A Ga atom (bonded to 4 O; 3.67 Å from the defect) at interstitial H (charge -1; as a hydroxyl; nearest metals Ga at 2.4 Å, Zn at 2.6 Å, In at 3.0 Å, Ga at 3.1 Å and Zn at 3.3 Å) in amorphous indium gallium zinc oxide with an atomic ratio of In:Ga:Zn = 1:3:2 was studied in DFT-r2SCAN (remark: not checked against measurements; a learned potential made the glass; metals trap two of the electrons, and in HSE06 such forms are almost never as stable as charge +1; includes a lasting rearrangement of the glass; without the cell's charged background, about 0.2 eV higher per unit of positive charge; with the core hole its sign may differ), where its Ga 1s binding energy shift in the initial-state approximation, relative to the Ga mean in the pristine film equals 0.28 eV and its initial-state gallium 1s core-electron binding energy minus that of the same atom without the defect equals 0.27 eV.
A Ga atom (bonded to 5 O; 3.38 Å from the defect) at interstitial H (charge -1; as H on metal; nearest metals Ga at 1.7 Å, In at 2.0 Å, In at 2.7 Å, Ga at 3.1 Å and Ga at 3.1 Å) in InGaZnO4 (amorphous, quench rate = 270 K/ps) was studied in DFT-r2SCAN (remark: not checked against measurements; a learned potential made the glass; usually not the lowest form at this charge; without the cell's charged background, about 0.2 eV higher per unit of positive charge; with the core hole its sign may differ), where its Ga 1s binding energy shift in the initial-state approximation, relative to the Ga mean in the pristine film equals 0.01 eV and its initial-state gallium 1s core-electron binding energy minus that of the same atom without the defect equals -0.06 eV.
Within DFT-r2SCAN, a Ga atom (bonded to 4 O; 3.10 Å from the defect) at interstitial H (charge +1; as a hydroxyl; nearest metals Ga at 2.4 Å, In at 2.6 Å, In at 2.6 Å, Zn at 2.7 Å and Zn at 2.9 Å) in amorphous indium gallium zinc oxide with an atomic ratio of In:Ga:Zn = 1:3:6 (remark: not checked against measurements; a learned potential made the glass; without the cell's charged background, about 0.2 eV higher per unit of positive charge; with the core hole its sign may differ) is found to have a Ga 1s binding energy shift in the initial-state approximation, relative to the Ga mean in the pristine film of 0.50 eV and an initial-state gallium 1s core-electron binding energy minus that of the same atom without the defect of 0.21 eV.
A Ga atom (bonded to 5 O; to 4 O without the defect; 3.28 Å from the defect) at an O vacancy holding one H (charge -1; as H on metal; the missing O was bonded to 2 In and 1 Zn; nearest metals In at 1.7 Å, In at 2.1 Å, Zn at 2.1 Å, In at 3.4 Å and In at 3.5 Å) in amorphous In-Ga-Zn oxide (In:Ga:Zn = 4:2:3) was studied in DFT-r2SCAN (remark: not checked against measurements; a learned potential made the glass; metals trap two of the electrons, and in HSE06 such forms are almost never as stable as charge +1; without the cell's charged background, about 0.2 eV higher per unit of positive charge; with the core hole its sign may differ), where its Ga 1s binding energy shift in the initial-state approximation, relative to the Ga mean in the pristine film equals -0.11 eV and its initial-state gallium 1s core-electron binding energy minus that of the same atom without the defect equals -0.15 eV.
A Ga atom (bonded to 4 O; 3.46 Å from the defect) at interstitial H (charge -1; as H on metal; nearest metals In at 1.8 Å, In at 2.1 Å, Zn at 2.6 Å, Ga at 3.1 Å and In at 3.2 Å) in amorphous indium gallium zinc oxide with an atomic ratio of In:Ga:Zn = 3:1:2 was studied in DFT-r2SCAN (remark: not checked against measurements; a learned potential made the glass; usually not the lowest form at this charge; without the cell's charged background, about 0.2 eV higher per unit of positive charge; with the core hole its sign may differ), where its Ga 1s binding energy shift in the initial-state approximation, relative to the Ga mean in the pristine film equals -0.17 eV and its initial-state gallium 1s core-electron binding energy minus that of the same atom without the defect equals 0.03 eV.
A Ga atom (bonded to 4 O; 3.75 Å from the defect) at an O vacancy holding one H (charge -1; as H on metal; the missing O was bonded to 3 Ga; nearest metals Ga at 1.6 Å, In at 1.8 Å, Ga at 2.1 Å, Ga at 3.1 Å and Ga at 3.4 Å) in amorphous In-Ga oxide (In:Ga = 1:5) was studied in DFT-r2SCAN (remark: not checked against measurements; a learned potential made the glass; metals trap two of the electrons, and in HSE06 such forms are almost never as stable as charge +1; without the cell's charged background, about 0.2 eV higher per unit of positive charge; with the core hole its sign may differ), where its Ga 1s binding energy shift in the initial-state approximation, relative to the Ga mean in the pristine film equals -0.30 eV and its initial-state gallium 1s core-electron binding energy minus that of the same atom without the defect equals -0.10 eV.
Within DFT-r2SCAN, a Ga atom (bonded to 4 O; 3.39 Å from the defect) at an O vacancy holding one H (charge -1; as H on metal; the missing O was bonded to 3 Ga; nearest metals Ga at 1.4 Å, Ga at 1.6 Å, Ga at 2.2 Å, Ga at 3.4 Å and Zn at 3.4 Å) in non-crystalline Ga-Zn oxide of metal composition Ga:Zn = 2:1 (remark: not checked against measurements; a learned potential made the glass; metals trap two of the electrons, and in HSE06 such forms are almost never as stable as charge +1; without the cell's charged background, about 0.2 eV higher per unit of positive charge; with the core hole its sign may differ) is found to have a Ga 1s binding energy shift in the initial-state approximation, relative to the Ga mean in the pristine film of -0.14 eV and an initial-state gallium 1s core-electron binding energy minus that of the same atom without the defect of -0.03 eV.
Within DFT-r2SCAN, a Ga atom (bonded to 5 O; 3.86 Å from the defect) at interstitial H (charge -1; as a hydroxyl; nearest metals Zn at 2.3 Å, In at 2.5 Å, Zn at 2.5 Å, In at 2.6 Å and Ga at 2.7 Å) in amorphous indium gallium zinc oxide with an atomic ratio of In:Ga:Zn = 2:1:2 (remark: not checked against measurements; a learned potential made the glass; it may ionize in a larger cell; metals trap two of the electrons, and in HSE06 such forms are almost never as stable as charge +1; includes a lasting rearrangement of the glass; without the cell's charged background, about 0.2 eV higher per unit of positive charge; with the core hole its sign may differ) is found to have a Ga 1s binding energy shift in the initial-state approximation, relative to the Ga mean in the pristine film of -0.12 eV and an initial-state gallium 1s core-electron binding energy minus that of the same atom without the defect of -0.09 eV.